r2SCAN+rVV10 predicts that hexagonal Cs6CaTe4 [P6_3mc] has a mean atomic volume of 50.9 Å³/atom.
r2SCANh gives triclinic Sr15BeIn16O40 [P1] a mean atomic volume of 15.3 Å³/atom.